rhombohedral CsIrO2 in R-3m, rhombohedral by SevenNet-l3i5 (machine-learned potential) (remark: without LO-TO splitting) -> ω_max(Γ) 494 cm^-1
tetragonal Al4FeNi3 in P4/mmm, tetragonal by r²SCAN (remark: without LO-TO splitting) -> ω_max(Γ) 385 cm^-1